DFT-HSE06 predicts that a (11$\bar{2}$0)-oriented surface of rhombohedral Mg$_3$N$_2$ (R$\bar{3}$c) (5.4 Å slab) has an ionization energy of 3.21 eV.
MS1 gives the point defect Hf$_{\mathrm{Ga}}^{0}$ in rhombohedral Hf$_2$GaC (R3m) (28 atoms/cell) a density of states within about 0.4 eV of the Fermi level of 0.455 states/eV per atom.
r²SCAN+D3(BJ) gives a (10$\bar{1}$0)-oriented surface of hexagonal Y$_3$PdZn$_3$Ge$_2$ (P$\bar{6}$2m) (5.9 Å slab) a surface energy of 1.69 J/m².
DFT-HSE06 predicts that tetragonal TaW$_2$Mo$_5$ (I4/mmm) has a density of states within about 0.4 eV of the Fermi level of 0.381 states/eV per atom.
DFT-r2SCAN gives a (10$\bar{1}$0)-oriented surface of hexagonal MnAl$_5$ (P6$_3$22) (12.4 Å slab) (remark: doubtful) a density of states within about 0.2 eV of the Fermi level of 0.511 states/eV per atom.
r²SCAN+rVV10 predicts that Y2IrNi (Amm2) has a volume of 20.6 Å³ per atom.
vdW-DF predicts that a (100)-oriented surface of tetragonal Sr$_2$Mn$_3$As$_2$O$_2$ (I4/mmm) (5.8 Å slab) (remark: doubtful: it includes the strain energy of another functional's geometry) has a surface energy of 1.07 J/m².
MGGAC predicts that a nanosheet of monoclinic Hf$_2$ZrS$_4$Se$_2$ (C2) (N = 2 layers) has an electron affinity of 5.29 eV.
DFT-HSE06 predicts that a (101)-oriented surface of tetragonal Hf$_5$TaFe$_4$ (P4/mmm) (9.2 Å slab) (remark: doubtful: it includes the strain energy of another functional's geometry) has a surface energy of 2.91 J/m².
r²SCANh gives the point defect Ba$_{\mathrm{La}}$ in monoclinic MgLa$_2$ZrO$_6$ (P2$_1$/c) (sublattice concentration 1/8) a calculated widest gap near the Fermi level of 4.600 eV, a calculated gap between filled and empty levels of 1.119 eV, a net spin moment of the cell of 1 μB and a largest spin moment on one atom of 0.701 μB.
BLYP predicts that a (11$\bar{2}$0)-oriented surface of trigonal Pb$_2$CdSeTe$_2$ (P3m1) (8.7 Å slab) has an electron affinity of 3.63 eV.
DFT-PBEsol gives orthorhombic Hf$_2$TiCu$_4$Si$_4$ (Immm) a formation energy of -0.54 eV per atom.
DFT-HSE06 gives Cd substituting for Ga (site 2 of 2) in hexagonal Ga2S3 (P61) (1 in 12) a calculated widest gap near the Fermi level of 1.590 eV, a calculated gap between filled and empty levels of 1.590 eV, a net spin moment of the cell of 1 μB and a largest spin moment on one atom of 0.406 μB. As measured, undoped Ga2S3 (Cc) has a band gap of 2.8 eV.
BEEF-vdW predicts that the point defect In$_{\mathrm{Zn}}$ in tetragonal MnNi$_3$Zn$_2$ (P4/mmm) (sublattice concentration 1/8) has a density of states within about 0.4 eV of the Fermi level of 0.557 states/eV per atom, a spin polarisation near the Fermi level of -15.03 %, a net spin moment of the cell of 17.88 μB and a largest spin moment on one atom of 3.507 μB.
PET-OMat-S (machine-learned potential) predicts that Mn4Rh4CoIr3Si4 (P-43m) has a formation energy of -0.48 eV per atom.
DFT-PBEsol predicts that Fe substituting for Cu in CeCu2In (Fm-3m) (1 in 16) has a substitution energy of 0.95 eV.
DFT-r2SCAN predicts that triclinic Fe$_{10}$O$_{11}$ (P$\bar{1}$) (remark: not the ground state) has a lattice constant a of 5.130 Å, a lattice constant b of 6.620 Å and a lattice constant c of 6.832 Å.
r²SCAN+SOC predicts that Zn substituting for Cu (site 3 of 3) in Sr2LaCu9 (C2/m) (1 in 27) has a density of states within about 0.4 eV of the Fermi level of 0.495 states/eV per atom.
rVV10 predicts that a sheet of BiInSb2Se6 (Cm) (2 layers) (remark: doubtful) has a hole mass (harmonic mean over directions) of 0.779 m_e.
mBEEF gives the (110) surface of Ti2FePt (P4/mmm) (8.1 Å film) a density of states within about 0.2 eV of the Fermi level of 0.838 states/eV per atom.
SOGGA gives a (001)-oriented surface of tetragonal CoPd$_2$ (I4/mmm) (11.1 Å slab) a magnetic moment of 0.90 μB per atom.
DFT-HSE06 predicts that the point defect O$_{\mathrm{i}}^{0}$ in rhombohedral Ti$_7$Co$_6$ (R$\bar{3}$m) (52-atom cell, Co-rich growth conditions) (remark: doubtful: it includes the strain energy of another functional's geometry) has a formation energy of -2.96 eV.
PET-OMat-S (machine-learned potential) predicts that Mn2IrCo2CuAl2 (P-4m2) has a volume of 12.5 Å³ per atom.
BEEF-vdW gives the point defect Se$_{\mathrm{O}}$ in rhombohedral Sr$_4$NiO$_6$ (R$\bar{3}$c) (dopant: Se, 8.33%) (remark: doubtful: the moment doesn't fit the electron count, so bands are partly filled on this k-mesh) a net spin moment of the cell of 0.665 μB and a largest spin moment on one atom of 0.265 μB.